First-principles data

Compound, Space group, Functional, Mean distance from the Si site to its 5 nearest neighbours [Å]
Si6S5, C2/m, DFT-PBEsol, 2.460